DFT results

InRh5Y2B2 (P4/mbm) / r2SCAN meta-GGA / nearest neighbours (Rh–B): 2.22 Å / nearest neighbours (Y–B): 2.76 Å / nearest neighbours (Rh–In): 2.79 Å
Fe7Y2 (R-3m) / r2SCAN meta-GGA / energy of formation: 0.01 eV per atom
rock-salt TbSe / r2SCAN meta-GGA / plasma frequency: 6.71 eV / rms Fermi velocity: 9.30 ×10⁵ m/s / resistivity times mean free path: 10.7 ×10⁻¹⁶ Ω m²
Cr2Ir3Zn (P4/mmm) / r2SCAN meta-GGA / interband ε2 (3 eV): 25 / interband ε2 (5 eV): 7.5